Simulation summary

crystal & symmetry & system & theory & remark & result \\
\hline
HfTiGe4 & Amm2 & (010) surface, 7.4 Å film & r²SCAN & doubtful: it includes the strain energy of another functional's geometry & surface energy 1.64 J/m2 \\
CaRhZn & Pnma & - & r²SCAN+rVV10 & - & density of states within about 0.4 eV of the Fermi level 0.406 states/eV per atom \\
Cd$_{4}$Sn$_{2}$Se$_{3}$S$_{5}$ & Pm & - & HSE06 & - & mean distance from Se to its 3 nearest neighbours 2.617 Å; mean distance from S to its 3 nearest neighbours 2.507 Å \\
MgSc$_{4}$Zr & P4/mmm & (101) surface plane, 12.4 Å thick film & WC & - & density of states within about 0.2 eV of the Fermi level 1.625 states/eV per atom \\
Pd$_{11}$In$_{5}$ & P2/m & - & SCAN+rVV10 & - & density of states within about 0.4 eV of the Fermi level 0.382 states/eV per atom \\
Zr5CSb3 & P63/mcm & - & HSE06 & - & density of states within about 0.4 eV of the Fermi level 0.464 states/eV per atom \\
SnAt$_{2}$ & P6$_{3}$mc & two-dimensional (2D) nanosheet, layer count 3 & N12-SX & - & theoretical smallest direct gap 1.832 eV; hole mass (harmonic mean over directions) 2.382 m_e \\
ZrPd$_{2}$O$_{6}$ & P$\bar{3}$1m & (11$\bar{2}$0) surface plane, 5.1 Å thick film & r²SCAN+D3(BJ) & - & surface energy 1.74 J/m2 \\